Calculated properties

| compound | functional | energy difference ΔE with respect to the starting configuration [eV] |
|---|---|---|
| Si: silicon with 2 Si and 1 Sn added, structure 12b153 | PBEsol | 0.63 |